Computed values

MgTlSb [P4/nmm]
functional: PBEsol
volume: 28.2 Å³ per atom